Calculated properties

amorphous Ga-Zn mixed oxide with a molar Ga-to-Zn ratio of 2:1, O atom (bonded to 3 Ga; 2.68 Å from the defect) at an O vacancy holding one H (charge -1; as H on metal; the missing O was bonded to 2 Ga and 1 Zn; nearest metals Ga at 1.6 Å, Zn at 1.8 Å, Ga at 3.1 Å, Zn at 3.4 Å and Ga at 3.5 Å)
functional: HSE06 on r2SCAN geometries
remark: such values missed their lab check; a learned potential made the glass; metals trap two of the electrons
C_Q(¹⁷O): 6.00 MHz

amorphous In-Zn mixed oxide with a molar In-to-Zn ratio of 1:5, O atom (bonded to 1 In and 3 Zn; 2.89 Å from the defect) at an O vacancy (charge +2; the missing O was bonded to 2 In and 2 Zn; nearest metals Zn at 2.0 Å, In at 2.4 Å, Zn at 2.6 Å, In at 2.9 Å and Zn at 3.3 Å)
functional: r2SCAN meta-GGA
remark: such values missed their lab check; a learned potential made the glass
C_Q(¹⁷O): -3.15 MHz
asymmetry ηQ of the quadrupole coupling tensor: 0.77